Crystal	Space group	System	Theory	Remark	Result
CsAuH3	I4/mmm	-	DFT-HSE06	-	theoretical minimum direct band gap 3.889 eV
B19 WIr(110)	-	film 10.5 angstroms in thickness	DFT (LDA)	-	electron work function 4.90 eV
Y$_{3}$Sc$_{2}$InN$_{6}$	P2/m	$\mathrm{Sc_{Y}}^{×}$ (site 1 of 2), 24-atom simulation cell, with respect to the elemental phases	MS2	doubtful: it includes the strain energy of another functional's geometry	defect formation energy -0.42 eV
AgInBi(001)	Immm	film 11.7 angstroms in thickness	DFT (LDA)	-	electron work function 4.34 eV
CdGeTeO$_{6}$	P312	$\mathrm{Cd_{i}}^{×}$, 27-atom simulation cell, with respect to the elemental phases	DFT-HSE06	-	defect formation energy 3.30 eV
Sc$_{6}$Si$_{2}$C(111)	Fm$\bar{3}$m	film 15.0 angstroms in thickness	DFT-HSE06	-	electronic density of states near the Fermi level (within about 0.2 eV) 0.733 states/eV per atom
hexagonal LaBr$_{3}$(0001)	P6$_{3}$/m	film 11.1 angstroms in thickness	DFT (LDA)	-	electron affinity 3.46 eV
PdAu$_{4}$Ag$_{4}$	I4/mmm	-	DFT-r2SCAN	-	electronic density of states near the Fermi level (within about 0.4 eV) 0.229 states/eV per atom
CdZn$_{3}$O$_{4}$	Pmn2$_{1}$	$\mathrm{Mg_{Cd}}$, 1/4 substitution	PET-OMat-S (machine-learned potential)	-	substitutional energy -3.23 eV
Ba$_{2}$Zn	-	slab model of the (110) surface, approximately 12 Å thick, with Ca on the outermost Ba sites	DFT-r2SCAN	-	electron work function 2.95 eV
MoW$_{4}$Al	C2/m	-	EAM (force field)	-	bulk modulus B$_{0}$ 242 GPa
Ta$_{2}$NbV$_{2}$N$_{5}$	P3m1	$\mathrm{Ti_{V}}$ (site 1 of 2), 1/8 substitution	r²SCAN+SOC	-	substitutional energy -0.77 eV